First-principles data

According to r²SCAN+rVV10, BiSb (R-3m) has an ε″ (interband, 3 eV) of 10 and an ε″ (interband, 5 eV) of 3.6.
According to r2SCAN, rhombohedral AuAgPd₂Sc₄ (R3̄m, no. 166) has an ε″ (interband, 0.5 eV) of 37, an ε″ (interband, 0.75 eV) of 15, an ε″ (interband, 1 eV) of 8.2, an ε″ (interband, 1.25 eV) of 6.6, an ε″ (interband, 1.5 eV) of 6.7 and an ε″ (interband, 2 eV) of 4.8.